When NaVWO6 (P-1) is calculated with HSE06, the theoretical band gap is 4.5 eV.